trigonal NbMoSeTe3 (P3m1), Sb(Nb) defect, on 1 of 4 sublattice sites; OFR2; mean density of states in a window of roughly ±0.4 eV centred on E_F 0.355 states/eV per atom; total spin magnetic moment of the cell 0.002 μ_B; maximum spin magnetic moment on a single atom 0.001 μ_B
hexagonal lanthanum hafnium antimonide La3HfSb5 (P6_3/mcm), Zr(La) defect, on 1 of 12 sublattice sites; GGA-PBEsol (remark: doubtful: the average over energy may be far from the value at the Fermi level itself, and can even change the other way); mean density of states in a window of roughly ±0.4 eV centred on E_F 0.337 states/eV per atom
cubic intermetallic ZrSc3Co8Al4 (Pm-3m); GGA-PBEsol; mean density of states in a window of roughly ±0.4 eV centred on E_F 0.543 states/eV per atom; shear modulus (VRH average) 73.03 GPa; Hill Young's modulus E_H 190.2 GPa; c11 234.3 GPa; c12 123.0 GPa; c44 87.58 GPa
monoclinic HfZr2Rh2NiAl3 (Cm), Hf(Rh)^0 defect, 27 atoms per supercell; N12-SX; mean density of states in a window of roughly ±0.4 eV centred on E_F 0.372 states/eV per atom
hexagonal intermetallic MgNi (P6_3/mmc), v(Ni)^0 defect, 36 atoms per supercell; HISS; mean density of states in a window of roughly ±0.4 eV centred on E_F 0.399 states/eV per atom
tetragonal intermetallic MgAu6 (P4/mmm), v(Au)^0 defect (12-fold site), 28 atoms per supercell; r²SCAN; mean density of states in a window of roughly ±0.4 eV centred on E_F 0.271 states/eV per atom
cubic barium scandium niobium oxide Ba4ScNb3O12 (Im-3m); HSE; mean density of states in a window of roughly ±0.4 eV centred on E_F 0.231 states/eV per atom
tetragonal intermetallic Ba5Au2Ga (I4/mcm), Au(Ga)^0 defect, 32 atoms per supercell; HSEsol; mean density of states in a window of roughly ±0.4 eV centred on E_F 0.806 states/eV per atom